bare GaN(10-10), ordered monolayer of the carboxylic acid C12H24O2 (R-COOH → RCOO* + H*, R = undecyl, H* on a surface anion) | rev-vdW-DF2 (remark: not checked against measurements; a small difference, which magnifies errors) | energy change per molecule added on taking the packing density from 2.43 to 3.04 per nm² (negative if energy is released) -4.4 eV | energy change per molecule added on taking the packing density from 3.04 to 4.06 per nm² (negative if energy is released) -2.9 eV
clean Rh(111) single-crystal surface, ordered monolayer of the carboxylic acid C12H24O3 (R-COOH → RCOO* + ½ H2, R = 11-hydroxyundecyl) | rev-vdW-DF2 (remark: not checked against measurements; a small difference, which magnifies errors) | energy change per molecule added on taking the packing density from 4.02 to 4.60 per nm² (negative if energy is released) -1.6 eV | energy change per molecule added on taking the packing density from 4.60 to 5.36 per nm² (negative if energy is released) -1.4 eV
uncoated rutile-phase SnO2(110), ordered monolayer of the sulfonic acid C6H6O3S (R-SO3H → RSO3* + H*, R = phenyl, H* on a surface anion) | rev-vdW-DF2 (remark: not checked against measurements; sensitive to the slab's thickness; a small difference, which magnifies errors; at one density or more, not every molecule is bonded to the surface) | energy change per molecule added on taking the packing density from 3.11 to 4.66 per nm² (negative if energy is released) -0.9 eV
uncoated rutile-phase TiO2(110), ordered monolayer of the thiol C11H24OS (R-SH → RS* + H*, R = 11-hydroxyundecyl, H* on a surface anion) | r²SCAN+rVV10 on rev-vdW-DF2 geometries (remark: not checked against measurements; sensitive to the slab's thickness; a small difference, which magnifies errors; at one density or more, not every molecule is bonded to the surface; at one density or more, protons moved, so the layer isn't quite the equation's product) | energy change per molecule added on taking the packing density from 3.49 to 5.23 per nm² (negative if energy is released) -1.1 eV
bare tetragonal SrTiO3(001), TiO2-ended, ordered monolayer of the alcohol C12H26O (R-OH → RO* + H*, R = dodecyl, H* on a surface anion) | BEEF-vdW on rev-vdW-DF2 geometries (remark: not checked against measurements; a small difference, which magnifies errors; at one density or more, protons moved, so the layer isn't quite the equation's product) | energy change per molecule added on taking the packing density from 3.30 to 4.95 per nm² (negative if energy is released) -1.4 eV
clean Ta(110) single-crystal surface, ordered monolayer of the phosphonic acid C4H11O3P (R-PO(OH)2 → RPO3* + H2, R = butyl) | BEEF-vdW on rev-vdW-DF2 geometries (remark: not checked against measurements; a small difference, which magnifies errors) | energy change per molecule added on taking the packing density from 3.72 to 4.35 per nm² (negative if energy is released) -3.0 eV | energy change per molecule added on taking the packing density from 4.35 to 5.21 per nm² (negative if energy is released) -0.2 eV
unfunctionalized RuAl(110), ordered monolayer of the sulfonic acid C6H6O3S (R-SO3H → RSO3* + ½ H2, R = phenyl) | r²SCAN+rVV10 on rev-vdW-DF2 geometries (remark: not checked against measurements; r2SCAN+rVV10's magnetism here may be an artefact; a small difference, which magnifies errors; at one density or more, a ring has leant over, and binds through its carbons) | energy change per molecule added on taking the packing density from 3.19 to 3.99 per nm² (negative if energy is released) -1.2 eV
HfO2(001) (monoclinic, clean surface), ordered monolayer of the carboxylic acid C12H22O2 (R-COOH → RCOO* + H*, R = undec-10-enyl, H* on a surface anion) | BEEF-vdW on rev-vdW-DF2 geometries (remark: not checked against measurements; the surface may rebuild to a lower form; a small difference, which magnifies errors; at one density or more, includes a rearrangement of the surface) | energy change per molecule added on taking the packing density from 2.53 to 3.79 per nm² (negative if energy is released) -1.9 eV
clean Au(111) single-crystal surface, ordered monolayer of the thiol C11H22S (R-SH → RS* + ½ H2, R = undec-10-enyl) | r²SCAN+rVV10 on rev-vdW-DF2 geometries (remark: not checked against measurements; without the metal adatoms that real thiolates bind; without the herringbone reconstruction; a small difference, which magnifies errors) | energy change per molecule added on taking the packing density from 3.92 to 4.58 per nm² (negative if energy is released) -1.4 eV | energy change per molecule added on taking the packing density from 4.58 to 5.49 per nm² (negative if energy is released) -0.7 eV
clean Ag(111) single-crystal surface, ordered monolayer of the phosphonic acid C7H9O3P (R-PO(OH)2 → RPO3H* + ½ H2, R = benzyl) | optB88-vdW on rev-vdW-DF2 geometries (remark: not checked against measurements; a small difference, which magnifies errors) | energy change per molecule added on taking the packing density from 3.47 to 3.97 per nm² (negative if energy is released) -1.7 eV | energy change per molecule added on taking the packing density from 3.97 to 4.63 per nm² (negative if energy is released) -2.1 eV
WO3(001) (monoclinic, clean surface), ordered monolayer of the phosphonic acid C6H2F5O3P (R-PO(OH)2 → RPO3H* + H*, R = pentafluorophenyl, H* on a surface anion) | BEEF-vdW on rev-vdW-DF2 geometries (remark: not checked against measurements; a small difference, which magnifies errors; at one density or more, protons moved, so the layer isn't quite the equation's product) | energy change per molecule added on taking the packing density from 1.84 to 3.69 per nm² (negative if energy is released) -1.4 eV
clean Ir(111) single-crystal surface, ordered monolayer of the phosphonic acid C12H11O3P (R-PO(OH)2 → RPO3H* + ½ H2, R = biphenyl-4-yl) | r²SCAN+rVV10 on rev-vdW-DF2 geometries (remark: not checked against measurements; a thicker slab probably binds a little more strongly; a small difference, which magnifies errors) | energy change per molecule added on taking the packing density from 3.93 to 4.49 per nm² (negative if energy is released) -1.0 eV | energy change per molecule added on taking the packing density from 4.49 to 5.24 per nm² (negative if energy is released) -1.8 eV
clean Ru(10-10) single-crystal surface, ordered monolayer of the thiol C8H18S (R-SH → RS* + ½ H2, R = octyl) | r²SCAN+rVV10 on rev-vdW-DF2 geometries (remark: not checked against measurements; a small difference, which magnifies errors) | energy change per molecule added on taking the packing density from 3.49 to 4.36 per nm² (negative if energy is released) -3.1 eV
unfunctionalized NiAl(110), ordered monolayer of the amine C8H19N (R-NH2 → RNH2*, R = octyl) | rev-vdW-DF2 (remark: not checked against measurements; a small difference, which magnifies errors) | energy change per molecule added on taking the packing density from 3.46 to 4.33 per nm² (negative if energy is released) -1.2 eV
uncoated rutile-phase GeO2(110), ordered monolayer of the amine C18H39N (R-NH2 → RNH2*, R = octadecyl) | r²SCAN+rVV10 on rev-vdW-DF2 geometries (remark: not checked against measurements; sensitive to the slab's thickness; a small difference, which magnifies errors) | energy change per molecule added on taking the packing density from 2.80 to 3.74 per nm² (negative if energy is released) -2.3 eV
clean Pt(111) single-crystal surface, ordered monolayer of the phosphonic acid C2H7O3P (R-PO(OH)2 → RPO3H* + ½ H2, R = ethyl) | optB88-vdW on rev-vdW-DF2 geometries (remark: not checked against measurements; a small difference, which magnifies errors) | energy change per molecule added on taking the packing density from 3.75 to 4.28 per nm² (negative if energy is released) -0.7 eV